* Zn₂Au₂Eu₃As₄ (P3̄m1, #164): r²SCAN (remark: the magnetic order is undecided) maximum atomic magnetic moment μ_max 6.86 μ_B, saturation magnetization 0.97 T, absolute value of the spin polarization at E_F 77 %, energy by which FM order is favored over the best competing order 1 meV per magnetic atom